Compound & Case & Functional & Remark & Isotropic ²⁷Al hyperfine coupling a [MHz] & Axial ²⁷Al hyperfine coupling b (A∥ = a + 2b) [MHz] \\
\hline
aluminum nitride & Hf at the Al position complexed with Zr at the Al position, charge -1, spin 1/2, about Cs symmetry, nucleus: Al with 4 N at 1.83 to 1.90 Å, 3.22 Å from the atom with the most spin, mean of 2 alike & PBEsol on HSE06 geometries & the isotropic part lacks core polarization & 22.3 & 1.26 \\